Simulation summary

When GaSbSe₂Te in P3m1 is calculated with HSE06+D3(BJ), the formation energy per atom is -0.34 eV/atom.